Simulation summary

Formula	Case	Method	Remark	A_iso(¹³C) [MHz]	¹³C anisotropic hyperfine parameter b (A∥ = a + 2b) [MHz]
4H-SiC	vacancy–oxygen complex (V_Si–O_C), 4H polytype, charge +1, spin 3/2, on the hexagonal site of C and the quasi-cubic site of Si, about Cs symmetry, nucleus: C with 4 Si at 1.88 to 1.90 Å, 2.9 Å from the atom with the most spin, mean of 3 alike	r²SCAN on HSE06 geometries	a state with opposed spins is lower; not HSE06's ground state; in a test radical the isotropic part was over 25% off the all-electron value	8.06	1.85